Computed values

Rb2As2Se3S in P1 | r²SCAN+rVV10 | hole mass (at 11° from b): 1.6 m_e | hole mass (at 11° from the normal to the bc plane): 2.8 m_e | hole mass (at 16° from the normal to the ab plane): 14 m_e
K₂ZnPo₂ in Ibam | r²SCAN+rVV10 | hole mass (along b): 1.3 m_e | hole mass (along a): 1.4 m_e | hole mass (along c): 2.7 m_e
Pr₆N₃S₄Cl in Pnma | r²SCAN | hole mass (along b): 2.7 m_e | hole mass (along c): 23 m_e | hole mass (along a): 26 m_e
Ta₂Se₃S₆ in P-1 | r²SCAN+rVV10 | hole mass (at 5° from a): 0.61 m_e | hole mass (at 17° from [1−1−1]): 9.2 m_e | hole mass (at 32° from the normal to the ac plane): 9.9 m_e
RbLi2InCl6 in R-3 | r²SCAN+rVV10 | hole mass (in the ab plane): 1.6 m_e
Zn3BeS4 in R3m | r²SCAN | hole mass (in the ab plane): 0.58 m_e | hole mass (along c): 2.8 m_e
BaSnS3 in Cmcm | r²SCAN+rVV10 | hole mass (along a): 0.48 m_e | hole mass (along c): 1.8 m_e | hole mass (along b): 3.1 m_e
RbTlCaBr₆ in P-31c | r²SCAN+rVV10 | hole mass (in the ab plane): 8.8 m_e | hole mass (along c): 9.1 m_e
CsNa2SbS4 in I-42m | r²SCAN+rVV10 | hole mass (in the ab plane): 3.0 m_e | hole mass (along c): 4.2 m_e
Na₂CeGeTe₄ in P2/m | r²SCAN+rVV10 | hole mass (along b): 0.42 m_e | hole mass (at 14° from [101]): 0.95 m_e | hole mass (at 14° from [10−1]): 3.4 m_e
Bi₄Cu₄S₉ in Pnma | r²SCAN | hole mass (along b): 0.31 m_e | hole mass (along a): 5.5 m_e | hole mass (along c): 29 m_e
RbNaPuS3 in P21/m | r²SCAN+rVV10 | hole mass (along b): 0.37 m_e | hole mass (along c): 6.5 m_e | hole mass (along a): 9.8 m_e